Simulation summary

DFT-HSE06 predicts that v_O in hexagonal La2O3 (on the O site with 6 La neighbours at a mean 2.73 Å, net spin 0 μB at charge 0 and 1 μB at charge -1) (remark: one charge is never the lowest (negative U); the host itself traps this carrier about as well) has a trap level Et − Ev (−1/0) of 5.05 eV and a trap depth Ec − Et (−1/0) of 0.19 eV.